Computed values

beta-SiC (-2.4% (001) biaxial strain) was studied in GFN1-xTB (tight binding) (remark: doubtful), where its hole eff. mass (directional harmonic avg.) equals 0.746 m₀. As measured, unstrained SiC (3C, F-43m) has a hole mass of 0.45 m_e.

wurtzite AlN (space group P63mc) (+2% biaxial strain in the (0001) plane, other dimensions held) was studied in LAK, where its hole eff. mass (directional harmonic avg.) equals 0.688 m₀, its energy relative to the unstrained structure equals 13.08 meV atom⁻¹ and its mean in-plane stress (negative in compression) equals 10.10 GPa.